{"formula": "WVMo₂Te₈", "sg": "P3m1", "xc": "DFT-LDA", "remark": "doubtful: it includes the strain energy of another functional's geometry", "formation energy [eV per atom]": -0.2}
{"formula": "GeBiInTe₄", "sg": "I4̄m2", "xc": "DFT (PBEsol)", "formation energy [eV per atom]": -0.1}
{"formula": "TaWGe₄", "sg": "Cmmm", "xc": "RPBE", "remark": "doubtful: it includes the strain energy of another functional's geometry", "formation energy [eV per atom]": 0.1}
{"formula": "Ga₂SbBr", "sg": "R3̄m", "xc": "DFT (PBEsol)", "formation energy [eV per atom]": -0.2}
{"formula": "ordered Sc₀.₄In₀.₄Al₀.₁Ga₀.₁N", "sg": "Pm", "xc": "DFT (PBEsol)", "formation energy [eV per atom]": -0.8}
{"formula": "PbC₁₁", "sg": "P6̄m2", "xc": "rev-vdW-DF2", "formation energy [eV per atom]": 2.3}
{"formula": "Sr₂HfSnO₆", "sg": "P4/mmm", "xc": "rSCAN", "remark": "doubtful: it includes the strain energy of another functional's geometry", "formation energy [eV per atom]": -3.1}
{"formula": "Ca₄SbNbS₈", "sg": "C2/m", "xc": "DFT (PBE)", "formation energy [eV per atom]": -1.3}
{"formula": "tetragonal HfO₂", "experimental value": "HfO2 (phase not stated): formation enthalpy -1136 kJ/mol", "xc": "DFT (PBE)", "remark": "doubtful: it includes the strain energy of another functional's geometry", "formation energy [eV per atom]": -3.5}
{"formula": "Cs₂CuAlCl₆", "sg": "Fm3̄m", "xc": "DFT (PBE)", "formation energy [eV per atom]": -1.5}
{"formula": "Hf₂VRu₃Si₃", "sg": "Amm2", "xc": "SevenNet-0 (machine-learned potential)", "formation energy [eV per atom]": -0.8}
{"formula": "ordered In₀.₂₅Ga₀.₇₅Se₀.₇₅S₀.₂₅", "sg": "P3m1", "xc": "PBE+D3(BJ)", "formation energy [eV per atom]": -0.6}
{"formula": "Ta₃Hf₄VSi₈", "sg": "Pmm2", "xc": "DFT (PBE)", "formation energy [eV per atom]": -0.3}
{"formula": "GeSb₂Se₄", "sg": "I4̄m2", "xc": "DFT-LDA", "formation energy [eV per atom]": -0.1}
{"formula": "Na₃Er₃NiAs₄", "sg": "P6₃mc", "xc": "DFT (PBE)", "formation energy [eV per atom]": -0.8}
{"formula": "rutile-type SiO₂", "experimental value": "formation enthalpy -874.4 kJ/mol (stishovite, 298 K)", "xc": "DFT (PBE)", "formation energy [eV per atom]": -2.6}
{"formula": "Co₄Pd₈PbSb₃", "sg": "Pmm2", "xc": "DFT (PBE)", "formation energy [eV per atom]": -0.1}
{"formula": "K2BaMgP2O8", "sg": "P-3m1", "xc": "DFT (PBEsol)", "formation energy [eV per atom]": -2.7}
{"formula": "Ga3As2Sb", "sg": "Imm2", "xc": "rev-vdW-DF2", "formation energy [eV per atom]": -0.2}
{"formula": "WRu", "sg": "R-3m", "xc": "SevenNet-l3i5 (machine-learned potential)", "formation energy [eV per atom]": 0.1}
{"formula": "Sc₂PbSnO₆", "sg": "P4/mmm", "xc": "MACE-MPA-0 (machine-learned potential)", "formation energy [eV per atom]": -1.4}
{"formula": "CsRbPdBr₅Cl", "sg": "Imm2", "xc": "DFT-LDA", "remark": "doubtful: it includes the strain energy of another functional's geometry", "formation energy [eV per atom]": -1.3}
{"formula": "PbCO₄", "sg": "I4₁md", "xc": "MACE-MPA-0 (machine-learned potential)", "formation energy [eV per atom]": -1.0}
{"formula": "Heusler Ru₂FeSi", "xc": "r2SCAN meta-GGA", "formation energy [eV per atom]": -0.5}